Calculated properties

| formula | space group | functional | remark | result | lab value |
|---|---|---|---|---|---|
| B2 FeCo | Pm-3m | r2SCAN | - | density 8.34 g/cm3; E_hull (compound itself excluded from the hull) -21 meV per atom; atomization energy per atom 4.91 eV atom⁻¹; N(EF) 0.32 per eV per atom | density 8.2 g/cm³ (wairauite) |
| sulvanite Cu3NbTe4 | - | HSE06 | - | theoretical band gap 1.5 eV | - |
| V2Mn3Ga | P-3m1 | r2SCAN | - | elastic shear modulus 77 GPa; Young's modulus of elasticity 179 GPa | - |
| Bi2NiO6 | P42/mnm | r²SCAN+U | - | theoretical direct band gap 0.15 eV | - |
| Hf7TiO16 | P1 | a learned potential, quasi-harmonic to first order, on a structure that the potential relaxed and DFT didn't | - | direction-averaged linear CTE at 300 K (MLIP) 8.2 ppm/K; average linear CTE (300–1000 K, MLIP) 9.5 ppm/K; thermodynamic Grüneisen parameter at 300 K computed with a machine-learned interatomic potential 1.52; thermal pressure coefficient at 300 K from a machine-learning potential 4.29 MPa/K | - |
| Ca2MnTaO6 | P21/m | r²SCAN+U | - | elastic shear modulus 85 GPa; Young's modulus of elasticity 217 GPa | - |
| Cs2Cu(SO4)2·6H2O | P21/c | r²SCAN+U+rVV10 | the magnetic order is undecided | largest atomic magnetic moment 0.79 μB; saturation magnetization 0.03 T; energy of the lowest non-ferromagnetic order relative to the ferromagnetic state 0.0 meV per magnetic atom | - |
| scheelite SrWO4 | I41/a | G0W0@r²SCAN | - | theoretical minimum direct gap minus fundamental gap from G0W0, excluding exciton binding 0.00 eV | - |